| Compound | Space group | Theory | Result |
|---|---|---|---|
| Li5Co2MnO8 | P1 | r²SCAN+U | nearest-neighbour bond length d(Co–O) 1.85 Å; nearest-neighbour bond length d(Mn–O) 1.85 Å; nearest-neighbour bond length d(Li–O) 1.99 Å |
| Sr3PdSn3Bi2 | P-62m | r²SCAN+rVV10 | DOS at the Fermi level (SOC included) 0.44 per eV per atom |
| bcc beryllium | - | r2SCAN meta-GGA | unscreened plasma energy of the conduction electrons 7.54 eV; lowest plasmon energy ħω_pl 19.01 eV; total solar absorptance of an opaque surface 39 %; T_vis of a 10 nm film 38 %; average interband ε₂ between 800 and 2500 nm 8.9 |
| Li2LaAlO4 | I-42m | r2SCAN meta-GGA | E_hull 23 meV per atom; atomisation energy per atom 5.75 eV atom⁻¹; ρ_calc 4.50 g/cm3 |